Computed values

PBEsol on HSE06 geometries run on monoclinic HfO2 in P21/c, Na on Hf's site, charge -2, spin 1/2, about C1 symmetry (remark: this charge is never the stable one) finished: sum of Hf atomic spin populations = -0.01 electrons, sum of Na atomic spin populations = 0.01 electrons, sum of O atomic spin populations = 1.00 electrons
HSE06 run on zircon-type HfO₄Si, complex formed by the O vacancy and the Si vacancy (V_O–V_Si), -3 charge state, S = 1/2, symmetry close to Cs finished: sum of Hf atomic spin populations = 0.66 electrons, sum of O atomic spin populations = 0.32 electrons, sum of Si atomic spin populations = 0.02 electrons